rev-vdW-DF2//r²SCAN+rVV10 gives the reaction Al* + 3 F* + HCOOH(g) → Al vacancy + AlF2(HCOO)(g) + HF(g) at a top Al atom (originally bonded to 6 F) on six-coordinate site of α-AlF₃(011̄2) (1.92 nm² cell) (remark: r2SCAN+rVV10 missed its lab check on which materials etch) an overall reaction energy per atom removed of 4.55 eV.
r²SCAN+rVV10 gives a free-standing (010) film of 6 cation layers cut from non-polar orthorhombic (Pbcn) HfO2 (indexed on a 4.9 × 5.7 × 5.2 Å cell, with 1 H2O taken up on each face per 25 Å² cell) (remark: not checked against measurements) a polymorph energy of the bulk from which the slab was cut, measured from the monoclinic (P21/c) bulk of 120.4 meV per cation.
RPBE//r²SCAN+rVV10 gives the removal of one surface atom as TiI4(g) on I-covered (7.7 per nm²) rearranged C54-TiSi₂(001), starting from the bare surface (1.57 nm² cell) (remark: not checked against measurements; a rebuilt layer, which a real surface needn't reach; an upper bound) a minimum removal energy over the sites sampled, any ligands coming from the surface of -1.28 eV.
r²SCAN on r²SCAN+rVV10 geometries predicts that an O atom (in C6O5W; bonded to C; 5.1 Å above the adsorbate-free surface's top heavy atom) of reacted W(CO)6 (split into C6O5W (on Al and N) and O (on Al)) on bare AlN(10-10) (coverage 1.08 per nm²) (remark: other products may be lower; less sure, as electrons probably drifted into a level that the hole pulls down) has an atoms-in-molecules (AIM) charge on O with the core vacancy present and its charge counted of -0.67 e and a core-hole-induced increase in the adsorbate's Bader electron count (overestimates CT) of 0.32.
DFT (PBEsol) gives silicon as a solute on the (111) face of Rh [Fm3̄m, cubic] (unreconstructed, with the B step (close-packed, with a triangular microfacet), on the vicinal (332) surface with terraces 12.3 Å wide, one Si per 8.0 Å of step, with Si attached to the step as an adatom) a vertical position with respect to the bulk-terminated step edge (positive upward) of -0.35 Å, a lateral offset from the unrelaxed step edge toward the lower terrace of 2.03 Å and a closest Si-Rh contact of 2.31 Å.
harmonic transition-state theory on RPBE//rev-vdW-DF2 gives the reaction Mo(N(CH₃)₂)4* → Mo(CH₃NCH₂)(N(CH₃)₂)3* + H* on Mo(110) precovered with 9.1 CO per nm² (1.75 nm² cell) (remark: any barrier to entering the layer is left out; may be too fast, as any rise to the separated fragments isn't counted) a log10 of the reactive sticking probability at 300 °C, assuming no blocking by the layer of -11.6.
transition-state theory with Eckart tunneling on ωB97M-V//ωB97X-D3(BJ) predicts that the gas-phase abstraction Rh(EtCp)(chd) + H → Rh(cyclo[CH2CHCHCHCHCH])(EtCp) + H2 (chd: 1,3-cyclohexadiene) (remark: not checked against measurements) has a log10(k∞/k_coll) at 100 °C of -4.0, a log10(k∞/k_coll) at 200 °C of -3.7, a log10(k∞/k_coll) at 300 °C of -3.5 and a log10(k∞/k_coll) at 400 °C of -3.3.
transition-state theory with Eckart tunneling on CCSD(T)//ωB97X-D3(BJ) gives the gas-phase reaction WO₂Cl₂ + CH₃CH(CH₃)OH → WO₂(CH₃CH(CH₃)O)Cl + HCl (remark: the same calculation in ωB97M-V missed its lab check on rates; its basis overbinds saddles with such heavy atoms, so the barrier is probably too low) a log₁₀[k∞(100 °C)/(cm³ molec⁻¹ s⁻¹)] of -16.5, a log₁₀[k∞(200 °C)/(cm³ molec⁻¹ s⁻¹)] of -16.3, a log₁₀[k∞(300 °C)/(cm³ molec⁻¹ s⁻¹)] of -16.2 and a log₁₀[k∞(400 °C)/(cm³ molec⁻¹ s⁻¹)] of -16.0.
r²SCAN with HSE06 band edges predicts that the point defect B_{O} in ordered inverse spinel Zn₂SnO₄ [P4₁22, tetragonal] (on the 8d site with 2 Zn + 2 Sn neighbours at a mean 2.11 Å, with the pure elements as reservoirs) (remark: a lower state may be missing; not checked against measurements) has a formation energy ΔEf with the Fermi level at the center of the bandgap of 1.50 eV and a defect charge state q (EF at midgap) of 3 e.
PBEsol on r²SCAN geometries predicts that an extra La atom in amorphous Si3N4 (charge +1, mean over cells) (remark: not checked against measurements; a learned potential made the glass; the guest binds to a flaw of the glass in some cells; a lower path may be missing) has an effective migration barrier over 10 Å, measured from the lowest site of 5.84 eV.
HSE06 on r²SCAN geometries predicts that an In atom (bonded to 6 O; 3.47 Å from the defect) at interstitial H (charge -1; as a hydroxyl; nearest metals Ga at 2.6 Å, In at 2.7 Å, In at 2.8 Å, In at 3.0 Å and In at 3.4 Å) in amorphous InGaZnO_x (In/Ga/Zn molar ratio 3/2/1) (remark: such values missed their lab check, which had only other elements; a learned potential made the glass; it may ionize in a larger cell; metals trap two of the electrons, and in HSE06 such forms are almost never as stable as charge +1) has a quadrupole coupling constant C_Q of ¹¹⁵In of -244 MHz.
r2SCAN meta-GGA predicts that a Zn atom (bonded to 5 O; 3.68 Å from the defect) at an O vacancy with one H 2.4 Å away (charge -1; as H on metal; the missing O was bonded to 3 In and 1 Ga; the metals nearest to the vacant site are Ga at 1.4 Å, In at 1.9 Å, In at 2.1 Å, In at 2.5 Å and Ga at 3.4 Å) in amorphous InGaZnO4 (remark: not checked against measurements; a learned potential made the glass; it may ionize in a larger cell; metals trap two of the electrons, and in HSE06 such forms are almost never as stable as charge +1; without the cell's charged background, about 0.2 eV higher per unit of positive charge; with the core hole its sign may differ) has an initial-state Zn 1s core-level shift (CLS) from the mean Zn binding energy in the defect-free film of -0.03 eV and a defect-induced initial-state shift in the Zn 1s binding energy of the same atom of 0.05 eV.
r²SCAN ΔSCF on r²SCAN+rVV10 geometries gives a surface Ge atom (bonded to 3 Ge, and to Al of the adsorbate; 0.3 Å below the adsorbate-free surface's top heavy atom; one of 2 alike) beside the adsorbed product of the step AlCl3 → AlCl2* + Cl* on unpassivated germanium (100) in the p(2×2) tilted-dimer structure (coverage 0.78 per nm²) (remark: its lab check passed, but had no case like this; a 3p hole stands in for the 3d one; the product may have lower forms) a binding energy Eb of the germanium 3d5/2 level with respect to the vacuum level of the surface without adsorbates (calibrated to one measured line) of 33.30 eV, a Ge 3d5/2 core-level shift with respect to the substrate line of -0.50 eV, a Ge 3d5/2 XPS shift due to initial-state effects, measured from the substrate's own peak of -0.50 eV and a core-hole screening contribution to the Ge 3d5/2 BE shift relative to the substrate signal of 0.00 eV.
optB88-vdW//rev-vdW-DF2 gives the reaction Co(iPr-dad)2* → Co(CH3CH(CH3)NCHCNCH(CH3)CH3)(iPr-dad)* + H* on Si-terminated CoSi2(111) precovered with 2.0 N(CH3)2 per nm² (1.49 nm² cell, iPr-dad: 1,4-diisopropyl-1,4-diazabutadiene) (remark: the same calculation in rev-vdW-DF2 missed its lab check on clean surfaces' barriers; the barrier may be too high, as the path starts above the reactants' lowest state) a forward activation barrier from the adsorbed reactant of 0.97 eV and a TS energy shift, covered minus clean surface, gas-referenced of 0.25 eV.
r²SCAN+rVV10//rev-vdW-DF2 gives the reaction 5 AlH3(N(CH3)3)(g) + Ni(CH2CHCH2)2(g) → NiAl3(s) + 2 AlH2(CH2CHCH2)(g) + 5 N(CH3)3(g) + 11/2 H2(g) (remark: this method missed its lab check, putting depositions too far uphill) an electronic energy change of the reaction, ΔE of -0.52 eV, a ΔG_rxn (200 °C, each gas at 1 bar) of -4.84 eV, a ΔG_rxn (300 °C, each gas at 1 bar) of -5.67 eV and a ΔG_rxn (400 °C, each gas at 1 bar) of -6.50 eV.
LAK on r²SCAN geometries predicts that Ta_Zn-doped Zn₂SnO₄ (P₄₁₂₂) at 12.5% site fraction, 3.1×10²¹ Ta/cm³ (periodic array of neutral dopants, site beside 6 O, at the undoped r2SCAN lattice, site symmetry 1, no spin-orbit coupling) (remark: not checked against measurements; its carriers are neither clearly free nor bound) has a calculated mean energy of the second-lowest majority-spin impurity band in the gap above the valence band edge of 1.97 eV, a calculated E_min − E_VBM of the second-lowest majority-spin impurity band in the gap of 1.23 eV, a calculated upper edge of the second-lowest majority-channel impurity band within the gap, above the valence-band edge of 2.32 eV, a filling of the second-lowest majority-spin dopant-induced band in the gap of 100 %, a Ta weight of the second-lowest majority-spin in-gap impurity band of 9 % and a projection of the second-lowest majority-spin in-gap impurity band onto the atoms adjacent to Ta of 41 %.
r²SCAN on an unrelaxed geometry taken from a crystal predicts that gaseous FePb2(hfac)6 (from the crystal with space group P-1, 1 formula unit per primitive cell, an ordered model of a disordered crystal) has an energy difference E(S = 1) minus E(S = 2) of 82 kJ mol⁻¹ and an energy difference E(S = 0) minus E(S = 2) of 134 kJ mol⁻¹.
RPBE predicts that Ru segregant at the Ta-terminated Ir(111)/WC-type TaN(0001) coincidence interface (one solute atom per 1.02 nm², matched at 16:13 surface cells, rotated by 13.9°, TaN strained by 2.7% and 2.7%) (remark: not checked against measurements; an idealized interface, with no sites tried inside the TaN) has a minimum segregation energy over all sites, relative to a substitutional site in bulk Ir (negative if bound) of 0.05 eV.
HSE06 hybrid DFT gives the (Oᵢ–P_{C}) defect complex in 4H-SiC (4H polytype, charge 0, spin 1/2, on the quasi-cubic site of C, about C1 symmetry, nucleus: Si with 4 C at 1.91 to 1.93 Å, 3.18 Å from the atom with the most spin) (remark: this charge is never the stable one; probably depends on the cell's size; sensitive to the k-mesh; the isotropic part lacks core polarization) a ²⁹Si Fermi contact term of -49.4 MHz and a ²⁹Si anisotropic HFCC A_aniso (A∥ = A_iso + 2A_aniso) of -0.38 MHz.
r2SCAN meta-GGA predicts that an O atom (bonded to 2 Ga and 1 Zn; 1.66 Å from the defect) at interstitial H (charge -1; as a hydroxyl; nearest metals Ga at 2.4 Å, Ga at 2.4 Å, Ga at 2.7 Å, Zn at 2.8 Å and Ga at 3.1 Å) in amorphous Ga-Zn oxide (Ga:Zn = 2:1) (remark: such values missed their lab check; a learned potential made the glass; metals trap two of the electrons; includes a lasting rearrangement of the glass; the sign means little, as η is near 1) has a ¹⁷O quadrupolar coupling constant C_Q of 3.83 MHz and an electric field gradient asymmetry parameter of 0.91.
HSE06 hybrid DFT predicts that an N vacancy near the interface of SiO2 on Si3N4 (model 2) (2.2 Å into the amorphous Si3N4 from interface 2, at a site bonded to 3 Si, Fermi level at the VBM of amorphous Si3N4, against N2 molecules) (remark: one site in one model; not checked against measurements) has a formation energy (q = +1) of 0.62 eV, a formation energy (q = 0) of 3.70 eV, a formation energy (q = -1) of 6.30 eV and a formation energy (q = -2) of 10.84 eV.
ωB97M-V//ωB97X-D3(BJ) predicts that gas-phase abstraction from SiCl(CH₃)₃ by atomic chlorine to form SiCl(CH₂)(CH₃)₂ and HCl (remark: this method missed its lab check on activation energies; the saddle lies below the separated products) has an enthalpy of activation at 298 K (doublet pathway, from separated reactants) of -8.4 kJ mol⁻¹.
r2SCAN meta-GGA gives the point defect Te_{S} in zinc blende CdS [F4̄3m, cubic] a distance between Te and its nearest neighbor Cd in the +1 charge state of 2.80 Å and a tellurium displacement from the lattice site in the +1 charge state of 0.04 Å.
transition-state theory with Eckart tunneling on PW6B95-D3(BJ)//ωB97X-D3(BJ) (ωB97X-V for some structures) predicts that the ligand redistribution WHCl₄(g) + SiH₄(g) → WH₂Cl₃(g) + SiH₃Cl(g) (remark: not checked against measurements; strong spin-orbit coupling is left out) has a log₁₀[k∞(100 °C)/(cm³ molec⁻¹ s⁻¹)] of -19.4, a log₁₀[k∞(200 °C)/(cm³ molec⁻¹ s⁻¹)] of -18.2, a log₁₀[k∞(300 °C)/(cm³ molec⁻¹ s⁻¹)] of -17.4 and a log₁₀[k∞(400 °C)/(cm³ molec⁻¹ s⁻¹)] of -16.8.
HSE06 hybrid DFT predicts that interstitial O near the interface of HfO₂/SiO₂ on Si(110) (7.1 Å into the Si from interface 1, the upper (110) face of Si against SiO2, bonded to 2 Si at charge 0) (remark: one site in one model; shallow levels aren't counted) has a thermodynamically stable charge state across the entire band gap of Si of 0.00 e.
rev-vdW-DF2//r²SCAN+rVV10 predicts that O₂ adsorbed on low-cristobalite SiO₂(101) with a surface Si–H density of 4.9 nm⁻² (coverage 0.61 per nm², intact) (remark: not checked against measurements; at best metastable, as a reacted form is lower in r2SCAN+rVV10) has an adsorbate binding energy Eb (more negative = stronger binding) of -0.10 eV.
TASK predicts that O interstitial near the amorphous HfO₂/amorphous In₂O₃ interface (1.1 Å into the amorphous In2O3 from interface 2, bonded to 2 In + 1 O at charge +2, bonded to 1 Hf + 3 In at charge -2) (remark: one site in one model; a metastable level in HSE06; the glass itself may hold the carrier; includes a wider rearrangement of the stack; the defect moves or rebonds away from this site; not converged with the cell's size; the same calculation in HSE06 missed its lab check) has a (0/-1) charge transition level above the VBM of amorphous In₂O₃ of 1.30 eV and a (-1/-2) charge transition level above the VBM of amorphous In₂O₃ of 0.57 eV.
r²SCAN+rVV10//rev-vdW-DF2 gives Cu(Me-amd) adsorbed on Al-terminated θ-CuAl2(001) precovered with 21.9 Cu per nm² (1.46 nm² cell, Me-amd: N,N'-dimethylacetamidinate) (remark: the same calculation in rev-vdW-DF2 missed its lab check on clean surfaces; the surface itself rearranges; the layer rearranges into a lower form than its reference; an adsorbed state may be short-lived; the layer has a lower arrangement that the search missed; the layer is metastable) an adsorption energy ΔE_ads (exothermic negative) of -5.34 eV.
RPBE on r²SCAN geometries gives Ir migration by the interstitial mechanism in MoC [P-6m2] (remark: not checked against measurements) an Em in the (001) plane of 1.03 eV, an upper-bound activation energy for migration in three dimensions of 3.02 eV, a transition-state solution energy of Ir, highest saddle, vs. elemental bulk Ir of 10.27 eV, a true interstitial energy above the ground-state configuration on a host lattice site of 0.47 eV and a direct interstitial hopping barrier (no intermediate substitutional configuration) of 4.36 eV.
r²SCAN on HSE06 geometries gives the (N_{O}–Li_{Mg}) defect complex in periclase (MgO) (charge 0, spin 1, about C2v symmetry) a sum of Li atomic spin populations of 0.01 electrons, a sum of Mg atomic spin populations of 0.04 electrons, a sum of N atomic spin populations of 1.50 electrons and a sum of O atomic spin populations of 0.44 electrons.
ωB97M-V//r²SCAN+rVV10 gives the etch step *InF + HF(g) → *InF-F + H (on 1 P), where F is shared with In (HF splitting its H-F bond; once the site has reacted with 1 HF) on clean (110) surface of InP (1.47 nm² cell) (remark: not checked against measurements) an E_ads before reaction (negative = bound) of -1.10 eV and a reaction energy from the separated reactants to the product of -0.73 eV.
ωB97X-D3(BJ) predicts that the OAT transition state for Co(CH₂CHCH₂)(CO)₂ + N₂O giving CoO(CH₂CHCH₂)(CO)₂ + N₂ in the gas phase (triplet path) has a r_N–O (breaking bond) of 1.58 Å, a MBO(N–O) for the breaking bond of 0.70, an incipient Co–O bond distance of 2.01 Å and a BO_Mayer(Co–O) of the forming bond of 0.60.